Simulation summary

According to DFT-PBEsol, a Co-for-Ni substitution (site 1 of 2) in Ni4CaO8 (space group R-3m, no. 166) (on 1 of 8 sublattice sites) has an a-axis length of 5.630 Å, a c of 16.37 Å, a mean dopant-site bond length (CN = 6) of 1.884 Å and an atomic volume change ΔΩ/Ω_0 of -1.574 %.
According to v2-sregTM, a Ni-for-Cu substitution in CuSr2O2At (space group R-3m, no. 166) (on 1 of 4 sublattice sites) has a total spin magnetic moment of the cell of 1.006 μB and a maximum site-projected spin moment of 0.810 μB.